Computed values

ZnO, (Ag_Zn–Na_Zn) defect complex, charge state 0, Cs symmetry by RPBE at r2SCAN's lattice => mean Na–O distance (defect Na to 4 O neighbours) 2.176 Å